Simulation summary

scalar-relativistic r²SCAN gives the isolated neutral F–Pt diatomic system (lowest electronic state found, relative to the separate atoms) (remark: not checked against measurements; lacks spin-orbit coupling, which matters here) a V(r = 1.4 Å) of 3.131 eV, a V(r = 1.5 Å) of -0.487 eV and a V(r = 1.6 Å) of -2.429 eV.
scalar-relativistic CCSD(T) gives the isolated neutral Li–Ba diatomic system (lowest electronic state found, relative to the separate atoms) (remark: not checked against measurements) a V(r = 2.6 Å) of 0.730 eV, a V(r = 2.8 Å) of 0.379 eV and a V(r = 3 Å) of 0.054 eV.
scalar-relativistic CCSD(T) predicts that the isolated neutral Cr–Tl diatomic system (lowest electronic state found, relative to the separate atoms) (remark: not checked against measurements; lacks spin-orbit coupling, which matters here) has a V(r = 1.8 Å) of 7.240 eV, a V(r = 2 Å) of 2.714 eV, a V(r = 2.2 Å) of 0.397 eV, a V(r = 2.4 Å) of -0.590 eV and a V(r = 2.6 Å) of -1.007 eV.
scalar-relativistic PBE0 gives the isolated neutral Ne–Ru diatomic system (lowest electronic state found, relative to the separate atoms) (remark: not checked against measurements) a V(r = 3 Å) of 0.051 eV.
scalar-relativistic PBE0 predicts that the isolated neutral Na–Rh diatomic system (lowest electronic state found, relative to the separate atoms) (remark: not checked against measurements) has a V(r = 1.1 Å) of 51.12 eV, a V(r = 1.2 Å) of 32.10 eV, a V(r = 1.3 Å) of 20.22 eV, a V(r = 1.4 Å) of 12.88 eV, a V(r = 1.5 Å) of 8.398 eV and a V(r = 1.6 Å) of 5.552 eV.
scalar-relativistic PBE0 predicts that the isolated neutral Cr–Fe diatomic system (lowest electronic state found, relative to the separate atoms) (remark: not checked against measurements) has a V(r = 0.5 Å) of 1072.8 eV, a V(r = 0.6 Å) of 536.1 eV, a V(r = 0.7 Å) of 284.9 eV, a V(r = 0.8 Å) of 160.5 eV, a V(r = 0.9 Å) of 92.51 eV and a V(r = 1 Å) of 53.17 eV.
scalar-relativistic PBE0 gives the isolated neutral Ne–Nb diatomic system (lowest electronic state found, relative to the separate atoms) (remark: not checked against measurements) a V(r = 1.1 Å) of 44.51 eV, a V(r = 1.2 Å) of 29.99 eV, a V(r = 1.3 Å) of 20.04 eV, a V(r = 1.4 Å) of 13.17 eV, a V(r = 1.5 Å) of 8.500 eV and a V(r = 1.6 Å) of 5.357 eV.
scalar-relativistic Hartree-Fock gives the isolated neutral Sb–I diatomic system (lowest electronic state found, relative to the separate atoms) (remark: not checked against measurements) a V(r = 0.8 Å) of 794.0 eV, a V(r = 0.9 Å) of 508.0 eV, a V(r = 1 Å) of 325.0 eV, a V(r = 1.1 Å) of 211.9 eV, a V(r = 1.2 Å) of 141.6 eV and a V(r = 1.3 Å) of 96.72 eV.
scalar-relativistic Hartree-Fock predicts that an isolated pair of neutral Mg and Re atoms (lowest electronic state found, relative to the separate atoms) (remark: not checked against measurements; lacks spin-orbit coupling, which matters here) has a V(r = 0.9 Å) of 171.9 eV, a V(r = 1 Å) of 113.7 eV, a V(r = 1.1 Å) of 76.03 eV, a V(r = 1.2 Å) of 50.83 eV, a V(r = 1.3 Å) of 34.63 eV and a V(r = 1.4 Å) of 24.39 eV.
scalar-relativistic r²SCAN gives the isolated neutral Cu–Hf diatomic system (lowest electronic state found, relative to the separate atoms) (remark: not checked against measurements) a V(r = 0.8 Å) of 401.9 eV and a V(r = 0.9 Å) of 234.2 eV.
scalar-relativistic Hartree-Fock predicts that the isolated neutral Mg–Cs diatomic system (lowest electronic state found, relative to the separate atoms) (remark: not checked against measurements) has a V(r = 0.2 Å) of 11426.0 eV, a V(r = 0.25 Å) of 7059.7 eV, a V(r = 0.3 Å) of 4709.0 eV, a V(r = 0.35 Å) of 3269.5 eV, a V(r = 0.4 Å) of 2312.6 eV and a V(r = 0.45 Å) of 1679.1 eV.
scalar-relativistic LDA gives an isolated pair of neutral Al and Ru atoms (lowest electronic state found, relative to the separate atoms) (remark: not checked against measurements) a V(r = 1.1 Å) of 56.29 eV, a V(r = 1.2 Å) of 34.30 eV, a V(r = 1.3 Å) of 20.59 eV, a V(r = 1.4 Å) of 11.58 eV, a V(r = 1.5 Å) of 5.674 eV and a V(r = 1.6 Å) of 1.890 eV.
scalar-relativistic LDA gives the isolated neutral Cd–Hg diatomic system (lowest electronic state found, relative to the separate atoms) (remark: not checked against measurements) a V(r = 2.6 Å) of -0.012 eV, a V(r = 2.8 Å) of -0.183 eV and a V(r = 3 Å) of -0.226 eV.
scalar-relativistic CCSD(T) gives an isolated pair of neutral Be and In atoms (lowest electronic state found, relative to the separate atoms) (remark: not checked against measurements) a V(r = 0.9 Å) of 62.57 eV, a V(r = 1 Å) of 41.02 eV, a V(r = 1.1 Å) of 27.74 eV, a V(r = 1.2 Å) of 19.17 eV, a V(r = 1.3 Å) of 13.38 eV and a V(r = 1.4 Å) of 9.389 eV.
scalar-relativistic PBE0 gives the isolated neutral P–Rh diatomic system (lowest electronic state found, relative to the separate atoms) (remark: not checked against measurements) a V(r = 0.2 Å) of 11990.5 eV, a V(r = 0.25 Å) of 7350.4 eV, a V(r = 0.3 Å) of 4846.9 eV, a V(r = 0.35 Å) of 3376.4 eV, a V(r = 0.4 Å) of 2383.5 eV and a V(r = 0.45 Å) of 1701.3 eV.
scalar-relativistic CCSD(T) gives the isolated neutral P–Au diatomic system (lowest electronic state found, relative to the separate atoms) (remark: not checked against measurements) a V(r = 1.1 Å) of 81.10 eV, a V(r = 1.2 Å) of 50.29 eV, a V(r = 1.3 Å) of 30.98 eV, a V(r = 1.4 Å) of 18.63 eV, a V(r = 1.5 Å) of 10.64 eV and a V(r = 1.6 Å) of 5.469 eV.
scalar-relativistic CCSD(T) gives an isolated pair of neutral Nb and Hg atoms (lowest electronic state found, relative to the separate atoms) (remark: not checked against measurements) a V(r = 1.4 Å) of 50.34 eV, a V(r = 1.5 Å) of 34.10 eV, a V(r = 1.6 Å) of 23.15 eV, a V(r = 1.8 Å) of 10.54 eV, a V(r = 2 Å) of 4.531 eV and a V(r = 2.2 Å) of 1.686 eV.
scalar-relativistic ωB97M-V predicts that the isolated neutral C–Sr diatomic system (lowest electronic state found, relative to the separate atoms) (remark: not checked against measurements) has a V(r = 0.125 Å) of 10663.8 eV, a V(r = 0.15 Å) of 7689.5 eV, a V(r = 0.2 Å) of 4459.3 eV, a V(r = 0.25 Å) of 2888.6 eV, a V(r = 0.3 Å) of 1961.8 eV and a V(r = 0.35 Å) of 1351.5 eV.
scalar-relativistic r²SCAN gives the isolated neutral Li–Cr diatomic system (lowest electronic state found, relative to the separate atoms) (remark: not checked against measurements) a V(r = 0.3 Å) of 701.4 eV, a V(r = 0.35 Å) of 478.5 eV, a V(r = 0.4 Å) of 337.8 eV, a V(r = 0.45 Å) of 246.4 eV, a V(r = 0.5 Å) of 184.9 eV and a V(r = 0.6 Å) of 110.8 eV.
scalar-relativistic CCSD(T) predicts that an isolated pair of neutral Mo and Pd atoms (lowest electronic state found, relative to the separate atoms) (remark: not checked against measurements) has a V(r = 1.6 Å) of 9.816 eV.
scalar-relativistic ωB97M-V gives an isolated pair of neutral Ba and Ir atoms (lowest electronic state found, relative to the separate atoms) (remark: not checked against measurements) a V(r = 0.4 Å) of 8978.4 eV, a V(r = 0.45 Å) of 6259.8 eV, a V(r = 0.5 Å) of 4518.4 eV, a V(r = 0.6 Å) of 2504.3 eV, a V(r = 0.7 Å) of 1440.2 eV and a V(r = 0.8 Å) of 861.8 eV.
scalar-relativistic ωB97M-V predicts that the isolated neutral Li–Be diatomic system (lowest electronic state found, relative to the separate atoms) (remark: not checked against measurements) has a V(r = 0.6 Å) of 34.11 eV, a V(r = 0.7 Å) of 22.25 eV, a V(r = 0.8 Å) of 15.64 eV, a V(r = 0.9 Å) of 11.76 eV, a V(r = 1 Å) of 9.301 eV and a V(r = 1.1 Å) of 7.466 eV.
scalar-relativistic Hartree-Fock gives the isolated neutral Sn–Re diatomic system (lowest electronic state found, relative to the separate atoms) (remark: not checked against measurements) a V(r = 0.9 Å) of 461.3 eV and a V(r = 1 Å) of 293.5 eV.
scalar-relativistic r²SCAN predicts that the isolated neutral V–Ta diatomic system (lowest electronic state found, relative to the separate atoms) (remark: not checked against measurements; r2SCAN's free V atom has a configuration that isn't the lowest in CCSD(T); lacks spin-orbit coupling, which matters here) has a V(r = 1 Å) of 120.6 eV, a V(r = 1.1 Å) of 70.62 eV, a V(r = 1.2 Å) of 40.61 eV, a V(r = 1.3 Å) of 22.34 eV, a V(r = 1.4 Å) of 11.43 eV and a V(r = 1.5 Å) of 4.699 eV.
scalar-relativistic Hartree-Fock predicts that the isolated neutral Ne–K diatomic system (lowest electronic state found, relative to the separate atoms) (remark: not checked against measurements) has a V(r = 0.125 Å) of 9683.3 eV, a V(r = 0.15 Å) of 7116.7 eV, a V(r = 0.2 Å) of 4155.5 eV, a V(r = 0.25 Å) of 2608.6 eV, a V(r = 0.3 Å) of 1745.8 eV and a V(r = 0.35 Å) of 1236.4 eV.
scalar-relativistic LDA gives an isolated pair of neutral Ar and Ca atoms (lowest electronic state found, relative to the separate atoms) (remark: not checked against measurements) a V(r = 0.2 Å) of 7080.7 eV, a V(r = 0.25 Å) of 4548.3 eV, a V(r = 0.3 Å) of 3059.2 eV, a V(r = 0.35 Å) of 2097.7 eV, a V(r = 0.4 Å) of 1490.9 eV and a V(r = 0.45 Å) of 1096.5 eV.
scalar-relativistic CCSD(T) gives an isolated pair of neutral He and Zr atoms (lowest electronic state found, relative to the separate atoms) (remark: not checked against measurements) a V(r = 0.3 Å) of 726.3 eV, a V(r = 0.35 Å) of 524.2 eV, a V(r = 0.4 Å) of 384.6 eV, a V(r = 0.45 Å) of 284.9 eV, a V(r = 0.5 Å) of 212.9 eV and a V(r = 0.6 Å) of 123.4 eV.
scalar-relativistic r²SCAN predicts that the isolated neutral Cl–Cr diatomic system (lowest electronic state found, relative to the separate atoms) (remark: not checked against measurements) has a V(r = 1.8 Å) of -2.220 eV and a V(r = 2 Å) of -3.642 eV.
scalar-relativistic r²SCAN gives the isolated neutral Ne–Ge diatomic system (lowest electronic state found, relative to the separate atoms) (remark: not checked against measurements) a V(r = 1 Å) of 49.02 eV, a V(r = 1.1 Å) of 29.73 eV, a V(r = 1.2 Å) of 18.37 eV, a V(r = 1.3 Å) of 11.58 eV, a V(r = 1.4 Å) of 7.432 eV and a V(r = 1.5 Å) of 4.848 eV.
scalar-relativistic PBE0 predicts that an isolated pair of neutral Li and Kr atoms (lowest electronic state found, relative to the separate atoms) (remark: not checked against measurements) has a V(r = 1.4 Å) of 8.013 eV, a V(r = 1.5 Å) of 5.493 eV, a V(r = 1.6 Å) of 3.757 eV, a V(r = 1.8 Å) of 1.765 eV, a V(r = 2 Å) of 0.855 eV and a V(r = 2.2 Å) of 0.445 eV.
scalar-relativistic MP2 predicts that an isolated pair of neutral Cs and Ir atoms (lowest electronic state found, relative to the separate atoms) (remark: not checked against measurements; lacks spin-orbit coupling, which matters here) has a V(r = 1.2 Å) of 134.7 eV, a V(r = 1.3 Å) of 84.70 eV, a V(r = 1.4 Å) of 52.84 eV, a V(r = 1.5 Å) of 32.32 eV, a V(r = 1.6 Å) of 19.04 eV and a V(r = 1.8 Å) of 5.047 eV.
scalar-relativistic ωB97M-V predicts that the isolated neutral Na–Se diatomic system (lowest electronic state found, relative to the separate atoms) (remark: not checked against measurements) has a V(r = 1.1 Å) of 39.66 eV, a V(r = 1.2 Å) of 26.80 eV, a V(r = 1.3 Å) of 18.42 eV, a V(r = 1.4 Å) of 12.62 eV, a V(r = 1.5 Å) of 8.421 eV and a V(r = 1.6 Å) of 5.328 eV.